CaAs3 (C2/m); MS0 (remark: doubtful: it includes the strain energy of another functional's geometry); formation energy: -0.62 eV per atom
BaMnSn (P4/nmm); HSE06 hybrid DFT; formation energy: -0.57 eV per atom
ZrSn2S3Se3 (P3m1); r2SCAN+D3(BJ); formation energy: -0.91 eV per atom
NbMoRuPt (Ama2); HSE06 hybrid DFT; formation energy: -0.22 eV per atom
Ga4AsBi3 (I-42m); PET-OMAD-S (machine-learned potential); formation energy: -0.01 eV per atom
ZrSn3S5Se3 (R3m); PBEsol+SOC (remark: doubtful: it includes the strain energy of another functional's geometry); formation energy: -0.61 eV per atom
BaZn2PtAu (I4mm); MACE-MPA-0 (machine-learned potential); formation energy: -0.57 eV per atom
HfNbW2N4 (P3m1); GGA-PBEsol; formation energy: -0.80 eV per atom
Mg3Zn3GeO8 (C2/m); optB88-vdW (remark: doubtful: it includes the strain energy of another functional's geometry); formation energy: -2.23 eV per atom
BeMn3Te4 (Cm); HSE06 hybrid DFT; formation energy: -0.62 eV per atom
InGa4Al2P7 (R3m); DFT-LDA (remark: doubtful: it includes the strain energy of another functional's geometry); formation energy: -0.44 eV per atom
SrIn4AgPd2 (Immm); HSE06 hybrid DFT; formation energy: -0.56 eV per atom
ScRuPtSn (I-4m2); r2SCAN+rVV10; formation energy: -0.79 eV per atom
CaBe2PAs (I4mm); HSE06 hybrid DFT; formation energy: -0.70 eV per atom
BaAlP2O8 (P-3m1); DFT-LDA; formation energy: -2.92 eV per atom
Ti4InMgC2 (P-6m2); OFR2 (remark: doubtful: it includes the strain energy of another functional's geometry); formation energy: -0.68 eV per atom
ordered In0.25Ga0.75P0.75Sb0.25 (R3m); r2SCAN meta-GGA; formation energy: -0.30 eV per atom
Mg2AlTaO6 (Fm-3m); SevenNet-0 (machine-learned potential); formation energy: -2.49 eV per atom
Co3Pt3Ni2 (Fmmm); PET-OMat-S (machine-learned potential); formation energy: -0.07 eV per atom
SrCa3Pt (Pm-3m); BEEF-vdW; formation energy: -0.46 eV per atom
ordered ScInSe2.5S0.5 (Cm); r2SCAN+D3(BJ); formation energy: -1.33 eV per atom
Rb5TlC2O6F2 (Pm); HSE06 hybrid DFT; formation energy: -1.89 eV per atom
ordered In0.75Ga0.25P0.5Sb0.5 (C2/m); HSE06 hybrid DFT; formation energy: 0.03 eV per atom
AlClIBr (P1); MACE-MPA-0+D3(BJ) (machine-learned potential); formation energy: -1.35 eV per atom
Rb2MgGeO4 (I-4); optPBE-vdW; formation energy: -2.21 eV per atom
Pb2CdSnSe4 (R-3m); r2SCAN+rVV10; formation energy: -0.60 eV per atom
LiTlC (F-43m); RPA@r2SCAN; formation energy: 0.73 eV per atom
Ti2C (Pbcn); GGA-PBEsol; formation energy: -0.67 eV per atom
AsSeCl (P6_3mc); DFT-LDA; formation energy: -0.48 eV per atom
WVSe2Te2 (P3m1); DFT-LDA (remark: doubtful: it includes the strain energy of another functional's geometry); formation energy: -0.39 eV per atom
CaMgTl2Cl6 (R-3); HSE06 hybrid DFT; formation energy: -1.81 eV per atom
TaV2MoP4 (Pmm2); r2SCAN meta-GGA; formation energy: -0.86 eV per atom